First-principles data

We ran PBE on Ti2MoHfO8 in Cmm2 (remark: doubtful: it includes the strain energy of another functional's geometry) and found that its energy of formation is -2.76 eV per atom.

We ran MACE-MPA-0 (machine-learned potential) on CoIrLu2C2 in Pmmm and found that its energy of formation is -0.48 eV per atom.

We ran MACE-MPA-0 (machine-learned potential) on Sn3GeO8 in P2 and found that its energy of formation is -1.78 eV per atom.

We ran MACE-MPA-0 (machine-learned potential) on Sn2HfSiO8 in Cmmm and found that its energy of formation is -2.44 eV per atom.

When Al2AsSb in P3m1 is calculated with r2SCAN, the energy of formation is -0.40 eV per atom.

We ran MACE-MPA-0 (machine-learned potential) on ZrHfSiGeO8 in I-4m2 and found that its energy of formation is -3.01 eV per atom.

We ran r2SCAN+rVV10 on Li2GeWO6 in P4/m (remark: doubtful: it includes the strain energy of another functional's geometry) and found that its energy of formation is -2.11 eV per atom.

When HgCdSeTe in P3m1 is calculated with PBEsol, the energy of formation is -0.28 eV per atom.

When AlW2Nb in Fm-3m is calculated with AM05, the energy of formation is 0.15 eV per atom.

When tetragonal SnK2Cl6 is calculated with PBE, the energy of formation is -1.49 eV per atom. In experiments on SnK2Cl6 (Fm-3m), the formation enthalpy is -1518 kJ/mol (single crystal, 298 K).

We ran MACE-MPA-0 (machine-learned potential) on InBN2 in Pmmn and found that its energy of formation is -0.06 eV per atom.

We ran PBEsol on Mg4CdSSe4 in Imm2 and found that its energy of formation is -1.11 eV per atom.